Simulation summary

Ti2Ta3Si4 (space group P21/c)
functional: HSE12s
near-Fermi-level density of states (DOS, window half-width ≈ 0.4 eV): 0.319 states/eV per atom

KRuO3 (space group R-3, no. 148), neutral K-site vacancy (VK), cell size N_atoms = 70
functional: HSE
remark: doubtful: the cells may differ in a second way, such as a distortion that only some of them made, so their differences needn't come from the stated change
near-Fermi-level density of states (DOS, window half-width ≈ 0.4 eV): 0.180 states/eV per atom

CaAg2Ga2 (space group I4/mmm, no. 139)
functional: GGA-PBEsol
near-Fermi-level density of states (DOS, window half-width ≈ 0.4 eV): 0.480 states/eV per atom

Sc3PTe (space group P21/m), Br substituting for Te, 1 in 6
functional: GGA-PBEsol
remark: doubtful: it relaxed to a cell whose proportions differ from the given one's by over 8%
near-Fermi-level density of states (DOS, window half-width ≈ 0.4 eV): 0.819 states/eV per atom

Ta3TiVC5 (space group I4mm, no. 107), neutral Ta-site vacancy (v_Ta) (site 3 of 3), cell size N_atoms = 50
functional: GGA-PBEsol
near-Fermi-level density of states (DOS, window half-width ≈ 0.4 eV): 0.327 states/eV per atom

CaCu6Al6 (space group C2/m), neutral Al-on-Cu antisite (site 1 of 2), 26-atom cell
functional: OFR2
near-Fermi-level density of states (DOS, window half-width ≈ 0.4 eV): 0.256 states/eV per atom

marcasite-type CoSe2, Mg replacing Co (MgCo), substituted fraction x = 1/8
functional: GGA-PBEsol
near-Fermi-level density of states (DOS, window half-width ≈ 0.4 eV): 0.637 states/eV per atom

TaIr8Al27 (space group R3m, no. 160), two widely spaced dopants
functional: HSEsol
near-Fermi-level density of states (DOS, window half-width ≈ 0.4 eV): 0.134 states/eV per atom

Ti3Se2 (space group I4/mmm, no. 139), P replacing Se (PSe), substituted fraction x = 1/10
functional: r2SCAN+D3(BJ)
near-Fermi-level density of states (DOS, window half-width ≈ 0.4 eV): 0.597 states/eV per atom

Sr2Ca2SiGe3N4 (space group Pm)
functional: N12
near-Fermi-level density of states (DOS, window half-width ≈ 0.4 eV): 0.189 states/eV per atom

Fe3Ni (space group I4/mmm, no. 139)
functional: GGA-PBEsol
near-Fermi-level density of states (DOS, window half-width ≈ 0.4 eV): 1.363 states/eV per atom
spin polarization ratio near the Fermi energy: -6.23 %
largest local spin magnetic moment μ_spin: 2.452 μB

Ba2CoZnN (space group P4/mmm), Fe substituting for Zn, 1 in 6
functional: r²SCAN
remark: doubtful
near-Fermi-level density of states (DOS, window half-width ≈ 0.4 eV): 0.589 states/eV per atom
spin polarization ratio near the Fermi energy: -14.74 %
net spin magnetic moment per cell: 4.096 μB
largest local spin magnetic moment μ_spin: 2.953 μB